## SnGe$_{12}$Si (#160), neutral tin on the germanium site (site 1 of 12), 42-atom cell
DFT-HSE06 results
calculated occupied-unoccupied gap: 0.035 eV

## Sr4Cu4Si3Ge5 (Cm)
DFT-PBEsol results
avg. distance from Si to its 3 NNs: 2.421 Å
avg. distance from Ge to its 3 NNs: 2.474 Å

## Al2SiTe (I-42d), Zn substituting for Al, 1 in 16
DFT-r2SCAN results
a-axis length: 5.932 Å
lattice constant c: 11.98 Å
average distance from the dopant site to its 4 nearest neighbors: 2.578 Å
change in average atomic volume: -0.365 %

## CsLiZrF$_{6}$ (#149)
DFT-PBEsol results
formation enthalpy: -3.4 eV atom⁻¹

## iridium (0001) surface (#194), 11.1 Å film
DFT-r2SCAN results
workfunction: 5.6 eV
experiment: Ir (fcc (A1), Fm-3m): work function = 5.4 eV

## LuLaO$_{2}$ (#166)
DFT-PBEsol results
mean density of states in a window of roughly ±0.2 eV centred on E$_{F}$: 0.259 states/eV per atom
G$_{H}$: 98.30 GPa
E$_{VRH}$: 238.4 GPa
elastic stiffness c11: 278.4 GPa
elastic stiffness c12: 67.51 GPa
elastic stiffness c13: 84.42 GPa

## FeCoPt$_{4}$Ni$_{2}$ (100) surface (#139), 5.7 Å film
HSE12s results
calculated band gap: 0.0 eV

## Mg$_{3}$Ga (#63)
DFT-r2SCAN results
formation enthalpy: -0.1 eV atom⁻¹

## Nb$_{3}$Te$_{5}$ (#1), neutral tellurium vacancy defect (site 8 of 10), 32-atom cell, Te-rich
DFT-r2SCAN results
formation energy: 3.6 eV

## hexagonal zirconium monoxide (10-10) surface (#189), 16.7 Å film
DFT-r2SCAN results
mean density of states in a window of roughly ±0.2 eV centred on E$_{F}$: 0.345 states/eV per atom

## Co8In (I4/mmm), (001) surface, 7.1 Å film
DFT-PBEsol results
workfunction: 4.6 eV

## WSnS2Te2 (Cm), Sb substituting for Te (9-fold site), 1 in 12
BEEF-vdW results
mean density of states in a window of roughly ±0.4 eV centred on E$_{F}$: 0.385 states/eV per atom

## RbScTe$_{2}$ (#166), bismuth substitutional on tellurium, 1 in 14
DFT-HSE06 results
remark: doubtful
substitutional energy: 2.8 eV

## Ca$_{2}$Mg$_{6}$Y (#191), neutral magnesium vacancy defect, 27-atom cell
OFR2 results
mean density of states in a window of roughly ±0.4 eV centred on E$_{F}$: 0.847 states/eV per atom

## Hf$_{4}$In$_{2}$BN (10-10) surface (#164), 14.4 Å film
PET-MAD-S 1.6 (machine-learned potential) results
surface energy γ: 2.3 J/m²

## Pb$_{3}$Se$_{2}$Te (11-20) surface (#164), 8.8 Å film
HSE12s results
electron affinity χ: 3.5 eV

## Sr$_{6}$MgAg, (100) slab, about 9 Å thick ({110} on the underlying tetragonal axes)
BEEF-vdW results
workfunction: 2.8 eV

## Hf$_{2}$N$_{2}$O (#139), phosphorus substitutional on oxygen, 1 in 5
TM results
total spin moment m$_{s}$ of the cell: 1 μB
max. atomic spin moment m$_{s}$: 0.320 μB

## infinite-layer SrCuO2 (P4/mmm), Ge substituting for Cu, 1 in 8
DFT-HSE06 results
mean density of states in a window of roughly ±0.4 eV centred on E$_{F}$: 0.103 states/eV per atom

## Sr8AuP5 (I-4), neutral P vacancy (site 1 of 2), 28-atom cell
DFT-HSE06 results
calculated occupied-unoccupied gap: 0.000 eV
total spin moment m$_{s}$ of the cell: 1 μB
max. atomic spin moment m$_{s}$: 0.107 μB

## Co$_{3}$Te$_{4}$ (#166), neutral tellurium vacancy defect (site 2 of 2), 28-atom cell
PBEsol+DMFT results
max. long-lived d moment (PM state): 0.969 μB
instantaneous d-shell moment (maximum over sites): 1.619 μB

## Ba$_{2}$PdAu$_{3}$Zn$_{4}$ (#115), neutral gold vacancy defect (5-fold site), 30-atom cell
DFT-r2SCAN results
average nearest-neighbor outward relaxation at the defect site: -0.090 Å
maximum host-atom displacement: 0.308 Å

## Ba$_{2}$Ag$_{2}$SeTeF$_{2}$ (#99), neutral silver on the selenium site, 32-atom cell
DFT-r2SCAN results
max. atomic spin moment m$_{s}$: 0.067 μB

## W2B3 (Imm2), neutral W vacancy (8-fold site), 25-atom cell, B-rich
r2SCAN+SOC results
formation energy: 2.7 eV

## YRh4Ga2Al (R-3m), (10-10) surface, 5.0 Å film
DFT-HSE06 results
remark: doubtful: it includes the strain energy of another functional's geometry
surface energy γ: 1.8 J/m²

## ZrHgS2 (C2/c)
DFT-PBEsol results
volume per atom: 25 Å³/atom

## Mg$_{3}$CuAl$_{3}$Ge$_{2}$ (#157), neutral native magnesium interstitial, 27-atom cell, from the pure elements
SG4 results
remark: doubtful: it includes the strain energy of another functional's geometry
formation energy: 2.5 eV

## VTa4NbC6 (P-3m1), neutral V vacancy, 48-atom cell
DFT-r2SCAN results
mean density of states in a window of roughly ±0.4 eV centred on E$_{F}$: 0.333 states/eV per atom

## Ag2SnTe3 (Cmc21), (100) surface, 20.2 Å film
DFT-r2SCAN results
electron affinity χ: 4.4 eV

## Ca$_{2}$PN$_{3}$ (001) surface (#64), 16.8 Å film
HISS results
remark: doubtful: it includes the strain energy of another functional's geometry
surface energy γ: 1.3 J/m²

## YFeF$_{6}$ (110) surface (#225), 8.7 Å film
DFT-PBEsol results
surface energy γ: 1.0 J/m²

## rock-salt titanium carbide, palladium substitutional on titanium, 1 in 16
DFT-r2SCAN results
mean density of states in a window of roughly ±0.4 eV centred on E$_{F}$: 0.144 states/eV per atom